{"compound": "Pb3MgSe2Te2", "space_group": "R3m, no. 160", "system": "-1% isotropic strain within the (10-10) plane", "method": "GGA-PBEsol", "hole mass (harmonic mean over directions) [m_e]": 0.138, "energy relative to the unstrained cell [meV/atom]": 1.450, "mean in-plane stress, positive in tension [GPa]": -0.797}